Computed values

r²SCAN with HSE06's shift predicts that a-Si91H9 (mass density 2.272 g cm⁻³) (remark: a learned potential made the glass; this method failed a lab check: refractive index) has a refractive index at 633 nm of 4.289. r²SCAN with HSE06's shift gives amorphous Si67Ca33 oxynitride with 59% N (remark: a learned potential made the glass) a calculated Tauc gap of 4.780 eV and a refractive index at 633 nm of 1.869. r²SCAN predicts that amorphous 71.8ZnO–16.7Ga2O3–6.4Al2O3–5.1In2O3 (mol%) (remark: a learned potential made the glass) has a static dielectric constant of 12.964. r²SCAN gives Fe78B15Zr7 amorphous alloy (remark: a learned potential made the glass; this method failed its lab check) a vibrational thermal conductivity at 300 K of 0.85 W/(m K). r²SCAN+rVV10 gives amorphous 26.6Ta2O5–34.2TiO2–26.6ZrO2–12.7HfO2 (mol%) (remark: a learned potential made the glass; this method failed its lab check; its conductivities tend to be low) a Allen-Feldman thermal conductivity at 300 K of 0.813 W/(m K) and a thermal diffusivity at 300 K of 0.339 mm²/s. r²SCAN gives amorphous Si66Al22Y12 oxynitride with 11% N (remark: a learned potential made the glass) a formation energy of -2.804 eV/atom. r²SCAN+rVV10 gives a-Si58H42 (mass density 1.818 g cm⁻³) (remark: a learned potential made the glass) a Young's modulus of 50.577 GPa, a mean coordination of 3.990, a mean bond length of 2.344 Å, a formation energy of 0.172 eV/atom and a pressure of 1.041 GPa. r²SCAN+rVV10 predicts that a-Sb20Si13Te35Se32 (remark: a learned potential made the glass) has a mean Born charge (Sb) of 3.06 e, a mean Born charge (Se) of -1.72 e, a mean Born charge (Si) of 2.50 e and a mean Born charge (Te) of -1.00 e.